According to r2SCAN meta-GGA, the 14 O atoms (those within 4 Å of the defect) at an O vacancy (charge 0; the missing O was bonded to 1 In, 1 Ga and 1 Zn; nearest metals Ga at 1.8 Å, In at 2.1 Å, Zn at 2.4 Å, Ga at 2.8 Å and Ga at 3.2 Å) in amorphous InGaZnO₄ (remark: not checked against measurements; a learned potential made the glass; it may ionize in a larger cell) has a mean initial-state O 1s binding-energy shift (relative to the same atoms without the defect) of 0.06 eV.